Simulation summary

Calculations on a (001)-oriented GeSiO₄ surface (P2₁) (film 14.1 angstroms in thickness) with PBEsol yield a calculated Eg^dir of 2.874 eV.
Calculations on Zn substituting for B in RbMgBO₃ (P6₃/mmc) (site fraction 1/6) with PBEsol (remark: doubtful: the moment doesn't fit the electron count, so bands are partly filled on this k-mesh) yield a net spin magnetization integrated over the cell of 0.876 μB and a max. atomic spin moment ms of 0.135 μB.
With PET-OMat-S (machine-learned potential), we obtain for a (112̄0)-oriented rhombohedral lanthanum gallate surface (film 11.2 angstroms in thickness) a γ_surf of 0.86 J/m².
Calculations on the (11-20) surface of MgZnTe2 (R3m) (4.4 Å film) with PBE (remark: doubtful: it includes the strain energy of another functional's geometry) yield a γ_surf of 0.27 J/m².
Calculations on the (11-20) surface of CuInPI (R3m) (10.3 Å film) with MACE-MPA-0 (machine-learned potential) yield a γ_surf of 0.29 J/m².
Calculations on the (100) surface of In3P2Sb (I-4m2) (6.5 Å film) with PBE (remark: doubtful: it includes the strain energy of another functional's geometry) yield a γ_surf of 0.52 J/m².
Calculations on the (11-20) surface of InScO3 (R3c) (5.5 Å film) with HSE06 yield a calculated Eg^dir of 3.259 eV.
Calculations on CdInAlO₄ (R3m) with HSE06 yield a calculated Eg^dir of 2.523 eV.